Simulation summary

When a (010)-oriented film of strontium tungstate (roughly 12 angstroms thick, using the ordered phase's crystallographic axes) is calculated with HISS, the calculated smallest direct gap is 6.175 eV.